Simulation summary

SevenNet-0 (machine-learned potential) predicts that the (100) surface of VO2 in I4/m (5.0 Å film) has an E_surf of 0.5 J m⁻². GGA-PBEsol predicts that a (11-20) slab of trigonal cesium manganese vanadium chloride (CsMnVCl6) in P312 (12.6 Å film) has an E_surf of 0.2 J m⁻². GGA-PBEsol gives the hexagonal intermetallic Y2RuFe3(10-10) surface in P63/mmc (13.1 Å film) an E_surf of 1.6 J m⁻². GGA-PBEsol gives the trigonal intermetallic Fe4Co(10-10) surface in P-3m1 (4.2 Å film) (remark: doubtful) an E_surf of 3.2 J m⁻². r²SCAN gives the tetragonal intermetallic Mg3Y2(110) surface in P4/mmm (5.3 Å film) an E_surf of 0.9 J m⁻². r2SCAN+SOC predicts that the orthorhombic intermetallic Nb2W2Mo(110) surface in Fmm2 (6.5 Å film) (remark: doubtful: it includes the strain energy of another functional's geometry) has an E_surf of 3.3 J m⁻². In the lab, V (bcc, Im-3m) shows a mean surface energy of 2.5 J/m². MEAM (force field) predicts that the cubic vanadium(111) surface in Im-3m (16.2 Å film) has an E_surf of 2.7 J m⁻². HSE predicts that the monoclinic intermetallic Sr8RhAu2(010) surface in C2/m (9.6 Å film) (remark: doubtful: it includes the strain energy of another functional's geometry) has an E_surf of 0.4 J m⁻². HSE predicts that the monoclinic intermetallic Fe5Ni7(100) surface in C2/m (10.5 Å film) (remark: doubtful: it includes the strain energy of another functional's geometry) has an E_surf of 1.9 J m⁻². GGA-PBEsol gives the (11-20) surface of MgScS2 in R-3m (7.2 Å film) an E_surf of 1.1 J m⁻². GGA-PBEsol gives a (010) slab of orthorhombic cadmium mercury oxide (Cd2HgO3) in Imm2 (21.7 Å film) an E_surf of 0.8 J m⁻². DFT-LDA gives the rhombohedral intermetallic SrAuAg2(11-20) surface in R3m (9.3 Å film) (remark: doubtful: it includes the strain energy of another functional's geometry) an E_surf of 0.9 J m⁻². MACE-MPA-0 (machine-learned potential) predicts that a (11-20) slab of trigonal magnesium cadmium zinc oxide (Mg2CdZnO4) in P3m1 (5.0 Å film) has an E_surf of 1.0 J m⁻². r²SCAN predicts that a (100) slab of monoclinic titanium iridium germanide (Ti2IrGe2) in C2/m (8.7 Å film) has an E_surf of 1.8 J m⁻². r²SCAN gives the (010) surface of Mn3Ru2CoAs3 in Amm2 (5.5 Å film) an E_surf of 1.5 J m⁻². r²SCAN gives the cubic YK2O6I(110) surface in Fm-3m (5.8 Å film) an E_surf of 1.2 J m⁻². GGA-PBEsol predicts that the (10-10) surface of Sc3Pd2Zn3 in P-62m (17.9 Å film) has an E_surf of 1.7 J m⁻². BLYP gives a (11-20) slab of hexagonal tantalum selenide (Ta3Se4) in P63/m (10.0 Å film) (remark: doubtful: it includes the strain energy of another functional's geometry) an E_surf of 1.3 J m⁻². r²SCAN gives the (10-10) surface of Mg3La3PdAu2 in P-62m (6.7 Å film) an E_surf of 1.1 J m⁻². HSE12 predicts that the tetragonal intermetallic MoRh4(110) surface in I4/m (12.8 Å film) (remark: doubtful: it includes the strain energy of another functional's geometry) has an E_surf of 2.6 J m⁻². DFT-LDA predicts that the orthorhombic Zn3Cd2S4Se(100) surface in Imm2 (7.9 Å film) (remark: doubtful: it includes the strain energy of another functional's geometry) has an E_surf of 0.5 J m⁻². HSE gives the tetragonal Cd4MgS3Te2(100) surface in I-4m2 (4.3 Å film) an E_surf of 0.3 J m⁻². r²SCAN predicts that the rhombohedral intermetallic Ti7Cr6(10-11) surface in R-3m (8.2 Å film) has an E_surf of 2.6 J m⁻². HSE gives the tetragonal TlHF2(100) surface in I4/mcm (14.6 Å film) an E_surf of 0.1 J m⁻².